Computed values

At the PBEsol level, a Co_Zn center in ilmenite-type SnZnO3 (space group R-3) (25% Co-doped) shows a total spin moment ms of the cell of 3.048 Bohr magnetons and a largest atomic spin magnetic moment of 2.542 Bohr magnetons.